Compound & Space group & Case & Method & E$_f$ [eV] \\
\hline
MgSc$_2$Sn$_2$ & P4/mbm, #127 & neutral vacant magnesium site (Vac$_{Mg}$), 30-atom supercell, referenced to the pure elements & PBEsol & 1.38 \\